cubic tungstic oxide, [001], [110] shear strain component = +6.75%
functional: HSE06 hybrid DFT
remark: without LO-TO splitting
maximum zone-center phonon frequency (no LO-TO splitting): 619 cm-1

Ti2NiAl3 (R-3m, rhombohedral), at the lattice parameters of Ti2PdAl3
functional: GGA-PBEsol
remark: without LO-TO splitting
maximum zone-center phonon frequency (no LO-TO splitting): 506 cm-1

BaCu2Si (R-3m, rhombohedral)
functional: GGA-PBEsol
remark: without LO-TO splitting
maximum zone-center phonon frequency (no LO-TO splitting): 324 cm-1

Mg2Pd3Ga (P-3m1, trigonal)
functional: PET-OMAD-S (machine-learned potential)
remark: without LO-TO splitting
maximum zone-center phonon frequency (no LO-TO splitting): 297 cm-1